First-principles data

1. AlW₂Nb (P4/mmm, tetragonal), 67% unlike-species pairs, P4/mmm ordering: HSE12s theoretical energy gap 0.0 eV